[r²SCAN] (001)-oriented cubic ScN surface, 11.3 Å thin film: ionisation energy = 3.67 eV
[LDA] Sc4SeS5, ultrathin sheet (remark: doubtful): electron affinity χ = 5.51 eV
[PBE+U] monoclinic MgNiCr2O8 (space group C2/m, No. 12): total magnetic moment per atom = 0.17 Bohr magnetons per atom
[LDA] (010)-oriented orthorhombic AlNbO4 surface (space group Pnc2, No. 30), 11.5 Å thin film: electron affinity χ = 4.56 eV